Formula  Space group  Method  Remark  Formation energy [eV per atom]
C5FeO5  C2/c, monoclinic  HSE06 hybrid DFT  doubtful: it includes the strain energy of another functional's geometry  -0.6
InAl3N3As  P3m1, trigonal  vdW-DF  doubtful: it includes the strain energy of another functional's geometry  -0.7
Y5AuIn4  P4/mmm, tetragonal  r2SCAN meta-GGA  -  -0.7
Ti2PSe2  R-3m, rhombohedral  MACE-MPA-0 (machine-learned potential)  doubtful: it includes the strain energy of another functional's geometry  -1.1
SbNO2F6  Cmmm, orthorhombic  r2SCAN meta-GGA  doubtful: it includes the strain energy of another functional's geometry  -1.8
B6AlPSb6  Imm2, orthorhombic  r2SCAN meta-GGA  -  0.2
MoTlF6  Fm-3m, cubic  DFT-LDA  doubtful: it includes the strain energy of another functional's geometry  -2.5
Cu2GeSb2  I-42d  r2SCAN meta-GGA  -  0.3
CsTaBr3  P6_3/mmc, hexagonal  PET-MAD-S 1.6 (machine-learned potential)  -  -1.2
In2BiSe  P4/mmm, tetragonal  HSE06 hybrid DFT  -  -0.2
La2Ir3CuTl4  P-4m2, tetragonal  GGA-PBEsol  -  0.0
Ta2RuCo3  R-3m, rhombohedral  RPA@PBEsol  doubtful: it includes the strain energy of another functional's geometry  -0.2
ordered Hf0.5Ti0.5SiO4  I-4m2, tetragonal  LAK  -  -3.3
ordered CoNiGe0.5Si0.5  P4mm, tetragonal  GGA-PBEsol  -  -0.3
MgAl2PbO6  R3, rhombohedral  MACE-MPA-0 (machine-learned potential)  -  -2.4
Li3YBi2  P-3m1, trigonal  GGA-PBEsol  -  -0.7
Cd3HgTe4  Pmm2  DFT-LDA  doubtful: it includes the strain energy of another functional's geometry  -0.2
ScTa3  Fm-3m, cubic  SevenNet-l3i5 (machine-learned potential)  -  0.2
WSnS4  Cm  HSE06 hybrid DFT  doubtful: it includes the strain energy of another functional's geometry  -0.3
Tl2PbF2I4  I4/mmm, tetragonal  GGA-PBEsol  -  -1.0
Ir4In3Pb3  P2/m  PET-MAD-S 1.6 (machine-learned potential)  -  0.0
CoNiPd2  P-6m2, hexagonal  TM  doubtful: it includes the strain energy of another functional's geometry  0.1
ordered Sn0.5Ge0.5Se  Fd-3m, cubic  GGA-PBEsol  -  -0.3
Cd7Se3Te4  R3m, rhombohedral  mBEEF  doubtful: it includes the strain energy of another functional's geometry  -0.6